compound, space group, case, theory, strain energy [meV/atom], tension-positive uniaxial stress [GPa]
ordered Ge0.5Si2.5N4, "Pm, no. 6", uniaxial [001] strain of -1.2%, GFN1-xTB (tight binding), 1.129, -2.590